Relaxed structures from a DFT study of AsH3 adsorbed on bare monoclinic HfO2(001)

They can include metastable forms and reference structures, such as a clean host or a free molecule. Learned potentials proposed many of the starting structures, and made any amorphous part.

A slab (AsH3Hf32O64), relaxed in r2SCAN+rVV10 with the first 24 atoms held:
100
Lattice="10.179 0 0 0 10.3684 0 0 0 27" pbc="T T F"
O 4.043 3.686 5
O 9.132 3.686 5
O 4.043 8.87 5
O 9.132 8.87 5
O 1.29 1.035 5.263
O 6.38 1.035 5.263
O 1.29 6.219 5.263
O 6.38 6.219 5.263
Hf 2.806 4.949 5.895
Hf 7.896 4.949 5.895
Hf 2.806 10.133 5.895
Hf 7.896 10.133 5.895
Hf 0.106 2.399 6.099
Hf 5.196 2.399 6.099
Hf 0.106 7.583 6.099
Hf 5.196 7.583 6.099
O 1.55 3.67 6.667
O 6.64 3.67 6.667
O 1.55 8.854 6.667
O 6.64 8.854 6.667
O 3.633 1.3 6.998
O 8.723 1.3 6.998
O 3.633 6.484 6.998
O 8.723 6.484 6.998
O 3.924 3.966 7.596
O 9.014 3.967 7.595
O 3.925 9.152 7.595
O 9.017 9.151 7.59
O 0.874 1.6 7.986
O 5.961 1.603 7.989
O 0.875 6.784 7.984
O 5.963 6.785 7.988
Hf 2.462 2.816 8.475
Hf 7.551 2.817 8.472
Hf 2.462 8.001 8.472
Hf 7.553 8.001 8.469
Hf 4.744 0.24 8.818
Hf 9.833 0.239 8.816
Hf 4.745 5.421 8.818
Hf 9.834 5.425 8.817
O 1.228 4.178 9.292
O 6.318 4.177 9.295
O 1.228 9.363 9.291
O 6.324 9.371 9.282
O 3.192 1.318 9.73
O 8.285 1.324 9.726
O 3.198 6.505 9.725
O 8.287 6.508 9.724
O 3.583 3.855 10.214
O 8.673 3.865 10.211
O 3.588 9.047 10.209
O 8.683 9.051 10.2
O 0.463 1.013 10.648
O 0.47 6.201 10.642
O 5.547 1.004 10.657
O 5.55 6.185 10.65
Hf 7.129 4.949 11.122
Hf 2.043 4.952 11.117
Hf 2.047 10.144 11.114
Hf 7.133 10.133 11.111
Hf 4.316 2.365 11.484
Hf 9.406 2.375 11.466
Hf 4.323 7.557 11.463
Hf 9.421 7.568 11.461
O 0.806 3.603 11.947
O 5.934 8.745 11.919
O 5.903 3.59 11.955
O 0.835 8.78 11.953
O 7.934 1.228 12.346
O 2.854 6.414 12.346
O 7.95 6.418 12.338
O 2.841 1.222 12.358
O 3.145 3.899 12.924
O 8.233 3.896 12.934
O 3.172 9.076 12.934
O 8.265 9.076 12.906
O 0.125 1.535 13.279
O 5.207 1.534 13.305
O 0.149 6.724 13.273
O 5.223 6.717 13.281
Hf 1.581 2.804 13.83
Hf 6.657 2.803 13.842
Hf 1.588 8.005 13.838
Hf 6.716 7.959 13.801
Hf 9.036 0.26 14.036
Hf 3.965 5.43 14.035
Hf 9.08 5.425 14.032
Hf 3.956 0.221 14.085
O 5.607 9.372 14.625
O 0.406 4.17 14.683
O 5.475 4.172 14.681
O 0.372 9.352 14.671
O 7.82 1.533 14.947
O 2.742 1.575 14.937
O 2.721 6.683 14.95
O 7.848 6.678 14.94
As 3.261 9.225 16.601
H 4.109 8.106 17.12
H 1.959 8.84 17.243
H 3.648 10.263 17.624

A slab (AsH3Hf32O64), relaxed in r2SCAN+rVV10 with the first 24 atoms held:
100
Lattice="10.179 0 0 0 10.3684 0 0 0 27" pbc="T T F"
O 4.043 3.686 5
O 9.132 3.686 5
O 4.043 8.87 5
O 9.132 8.87 5
O 1.29 1.035 5.263
O 6.38 1.035 5.263
O 1.29 6.219 5.263
O 6.38 6.219 5.263
Hf 2.806 4.949 5.895
Hf 7.896 4.949 5.895
Hf 2.806 10.133 5.895
Hf 7.896 10.133 5.895
Hf 0.106 2.399 6.099
Hf 5.196 2.399 6.099
Hf 0.106 7.583 6.099
Hf 5.196 7.583 6.099
O 1.55 3.67 6.667
O 6.64 3.67 6.667
O 1.55 8.854 6.667
O 6.64 8.854 6.667
O 3.633 1.3 6.998
O 8.723 1.3 6.998
O 3.633 6.484 6.998
O 8.723 6.484 6.998
O 3.924 3.966 7.595
O 9.014 3.967 7.595
O 3.924 9.151 7.597
O 9.017 9.151 7.591
O 0.875 1.6 7.986
O 5.962 1.602 7.987
O 0.875 6.784 7.984
O 5.964 6.785 7.986
Hf 2.461 2.817 8.474
Hf 7.551 2.817 8.472
Hf 2.46 8.001 8.473
Hf 7.553 8.001 8.47
Hf 4.744 0.24 8.819
Hf 9.835 0.238 8.817
Hf 4.745 5.422 8.816
Hf 9.834 5.425 8.817
O 1.227 4.179 9.293
O 6.317 4.177 9.294
O 1.23 9.364 9.294
O 6.323 9.37 9.284
O 3.195 1.321 9.729
O 8.287 1.324 9.726
O 3.198 6.507 9.725
O 8.287 6.508 9.724
O 3.583 3.86 10.213
O 8.673 3.865 10.211
O 3.587 9.05 10.216
O 8.682 9.051 10.203
O 0.465 1.013 10.648
O 0.469 6.201 10.641
O 5.55 6.187 10.647
O 5.55 1.007 10.654
Hf 7.128 4.948 11.121
Hf 2.042 4.954 11.118
Hf 2.045 10.142 11.121
Hf 7.133 10.134 11.113
Hf 4.316 2.368 11.477
Hf 9.408 2.374 11.465
Hf 4.324 7.556 11.464
Hf 9.418 7.564 11.462
O 0.808 3.602 11.948
O 5.931 8.749 11.922
O 5.904 3.588 11.954
O 0.836 8.773 11.953
O 7.937 1.228 12.345
O 2.852 6.418 12.345
O 7.948 6.415 12.339
O 2.851 1.221 12.357
O 3.146 3.899 12.926
O 8.235 3.894 12.935
O 8.26 9.076 12.913
O 3.167 9.08 12.956
O 0.131 1.531 13.277
O 5.215 1.528 13.294
O 0.145 6.715 13.27
O 5.226 6.711 13.275
Hf 1.577 2.808 13.832
Hf 6.668 2.796 13.839
Hf 1.592 7.984 13.839
Hf 6.704 7.965 13.807
Hf 9.049 0.25 14.037
Hf 3.971 5.425 14.038
Hf 9.071 5.427 14.036
Hf 3.969 0.238 14.086
O 5.569 9.362 14.625
O 0.397 4.168 14.683
O 5.485 4.162 14.679
O 0.381 9.341 14.667
O 7.823 1.519 14.944
O 2.738 1.571 14.937
O 2.725 6.67 14.946
O 7.84 6.684 14.939
H 2.769 9.376 15.795
H 4.239 0.215 16.904
H 4.252 8.415 17.08
As 3.219 9.51 17.256
